At the r2SCAN+rVV10 level, the band of the symmetric N-C stretch of CH3 bonded to N (the lower in wavenumber of 2 such; one mode per cell) at the reacting site after the step Al-O-H* + Hf(NMe2)4 → Al-O-Hf(NMe2)3* + HNMe2 (earlier: AlMe3 monomer binds at O-H and loses Me as CH4, then H2O replaces the grafted group's Me with OH, releasing CH4 (twice)) on α-cristobalite SiO2(101) surface with 4.9 single silanol groups per nm² (computational cell 1.6 nm² in area) (remark: the product may have lower forms) shows a mean length of the bonds involved in the stretch of 1.466 Å, a Cartesian harmonic force constant k coupling the two atoms along their bond of 18.8 eV/Å² and a relative contribution of the named vibration to the band of 64 %. At the rev-vdW-DF2 level, the band of the antisymmetric Si-N stretch of NH bonded to two Si (the lower in wavenumber of 2 such; one mode per cell) at the reacting site after the step N-H* + Si(nPr)Cl3 → N-Si(nPr)Cl2* + HCl on β-Si3N4(0001) functionalized with NH2 at 6.0/nm² and NH at 6.0/nm² (computational cell 1.5 nm² in area) (remark: the product may have lower forms) shows a mean length of the bonds involved in the stretch of 1.721 Å.